At the HSE03 level, HfZr₃V₄Sn₄ (#38) (remark: doubtful: the cell and its end members may not have kept one structure) shows an alloy formation enthalpy from the I4/mmm parent compounds HfVSn and ZrVSn of -1.606 meV/atom.